Compound	Case	Method	Remark	E_IS − E(site⁰) − E(HCl, gas) [eV]	Energy at the top of the minimum-energy path relative to the unreacted neutral site and isolated HCl [eV]	Energy change from the isolated neutral site and gaseous HCl to the final state [eV]
regular near-interface Si-O bond for (100)-oriented orthorhombic Hf0.5Zr0.5O2 on amorphous SiO2	0.6 Å into the amorphous SiO2 from interface 1, total charge 0, reaction: Si-O + HCl → Si-Cl + H-O	r2SCAN+rVV10	one path at one site in one model; not checked against measurements	-0.53	2.43	0.43
O vacancy close to the Si(001)/SiO2 interface	0.1 Å into the Si from interface 1, total charge 0, reaction: Si-Si + HCl → Si-Cl + H-Si	DFT (r2SCAN)	one path at one site in one model; not checked against measurements	-0.11	0.97	0.19